Compound	Space group	Case	Theory	Remark	Result
CuInCl4	I-4, no. 82	-	LDA	-	bulk modulus B 28 GPa
MgZn3SSe3	Cm, no. 8	-	HSE06	-	unit-cell parameter a 14.85 Å; b-axis lattice constant 4.032 Å; unit cell dimension c 6.978 Å; theoretical density 4.397 g cm⁻³; average distance from each atom to its closest neighbor 2.423 Å; conventional unit cell angle β 117.8 degrees
Ti4CuBi2	I4/mcm, no. 140	(100)-oriented surface, d_slab = 10.5 Å	HISS	doubtful: it includes the strain energy of another functional's geometry	surface formation energy 1.3 J m⁻²
rhenium ditelluride	-	neutral tellurium vacancy (VTe) (site 3 of 4) in a sheet, 36-atom simulation cell, Te-rich chemical potentials	r2SCAN	-	formation energy E_f 2.4 eV
Ga6PAs2Sb3	P3m1, no. 156	neutral oxygen interstitial (O_i), pure-element reservoirs, 48-atom supercell	r2SCAN	-	formation energy E_f -1.4 eV
Ca2MgS3	P-3m1	(11-20) surface, 9.7 Å film	HISS	-	computed minimum vertical band gap 3.446 eV
Sr3Mg3Ga8	C2/m	neutral Mg-on-Sr antisite (site 1 of 2), 28-atom cell, from the pure elements	PET-OMAD-S (machine-learned potential)	-	formation energy E_f 1.9 eV
TaNiSi	F-43m, no. 216	-	SCAN	-	computed bandgap 0.0 eV
Ag3Ga2	R-3, no. 148	-	r2SCAN	-	cell volume per atom 18 Å³/atom
Y3AlSe2	-	(001) film, approximately 13 Å thick, indexed in the ordered unit cell, with Lu on the outermost Y sites	HSE12s	-	N(E) within ~0.2 eV of EF 0.157 states/eV per atom
NbIr	Pmma, no. 51	platinum on the niobium site (PtNb) (site 2 of 2), 1/12 substitution	r2SCAN+rVV10	-	N(E) within ~0.4 eV of EF 0.697 states/eV per atom
Ti2MnRh2CuGa2	P-4m2	neutral Rh-on-Cu antisite, 32-atom cell	r2SCAN+rVV10	-	N(E) within ~0.4 eV of EF 0.353 states/eV per atom
Nb8C3N5	Amm2, no. 38	boron on the carbon site (BC) (site 2 of 3), 1/6 substitution	PET-MAD-S 1.6 (machine-learned potential)	-	ΔE_sub 1.0 eV
chalcopyrite silver indium diselenide	I-42d, no. 122	silicon on the indium site (SiIn), 1/10 substitution	HSE06	doubtful	ΔE_sub 1.9 eV
Hf3ZrP3O	Imma, no. 74	-	r2SCAN	-	computed bandgap 0.0 eV
Nb4VGa3	I4/mcm, no. 140	-	HSE06	-	N(E) within ~0.4 eV of EF 0.453 states/eV per atom
HfS2	R-3m	sheet, 2 layers	LDA	-	cleavage energy Ecl 0.2 J m⁻²
In5AlAs6	P3m1, no. 156	neutral aluminum antisite on the arsenic site (AlAs) (site 4 of 6), pure-element reservoirs, 36-atom supercell	PBEsol	-	formation energy E_f 2.3 eV
ordered Ru2Si0.75Ge2.25	P1, no. 1	-	r2SCAN	doubtful: the cells may differ in a second way, such as a distortion that only some of them made, so their differences needn't come from the stated change	E_f -0.4 eV/atom
Ni8P	I4/mmm, no. 139	(110)-oriented surface, d_slab = 10.3 Å	HSE06	doubtful	work function φ 4.6 eV
Pb4SnS2Se3	R3m, no. 160	phosphorus on the selenium site (PSe) (site 3 of 3), 1/12 substitution	r2SCAN	-	computed largest energy gap near the Fermi level 0.311 eV; computed HOMO-LUMO energy gap ΔEHL 0.000 eV
Sr2Zr3O8	C2/m, no. 12	-	PBEsol	-	computed minimum vertical band gap 4.084 eV
In2Ga4TeS3Se2	Cm	-	optB88-vdW	doubtful: it includes the strain energy of another functional's geometry	E_f -0.6 eV/atom
VHf2TaC4	R-3m, no. 166	(11-20)-oriented surface, d_slab = 7.9 Å	r2SCAN+SOC	doubtful: it includes the strain energy of another functional's geometry	surface formation energy 3.4 J m⁻²